First-principles data

PBEsol gives LuCd2In [P4/mmm] an E_form of -0.30 eV per atom.

self-consistent phonons (a learned potential corrected by r2SCAN+rVV10, on DFT's structure as the potential relaxed it when warm) predicts that rhombohedral Pb2CdSn2Te5 [R-3m, rhombohedral] (temperature: 600) has a SCPH stabilisation temperature with a machine-learned force field corrected to the r2SCAN level of 0.0 K.

r2SCAN predicts that orthorhombic Li2SnAs2 [Cmc21, orthorhombic] has an average volume per atom of 21.0 A^3/atom.

r2SCAN predicts that Zr3Pb [Pm-3m] has an E_form of -0.22 eV per atom.

HSE06+D3 gives orthorhombic LiCaAs [Pnma, orthorhombic] an E_form of -1.29 eV per atom.

r2SCAN+rVV10 gives tetragonal NbMoSi4 [P4/mmm, tetragonal] an E_form of -0.47 eV per atom.

HSE06+D3 gives Cs6OSe2 [P-3m1] an E_form of -1.24 eV per atom.

r2SCAN+rVV10, averaged at 300 K gives tetragonal Tl2SeBr4Cl2 [I4/mmm, tetragonal] a ⟨mh*⟩ of 1.57 m0.

HSE06 gives (NO2F)(ClF5) [Cm] a calculated bandgap energy of 5.30 eV.

r2SCAN predicts that orthorhombic SrPtAl [Pnma, orthorhombic] has an average volume per atom of 22.7 A^3/atom.

PBEsol, from the optical spectrum gives tetragonal Mg2Ru2Al [I4/mmm, tetragonal] (wavelength: 633, thickness: 10) a Drude plasma energy ħω_p of 4.87 eV.

r2SCAN gives tetragonal PbLa2SbTe2 [P-4m2, tetragonal] an average volume per atom of 32.2 A^3/atom.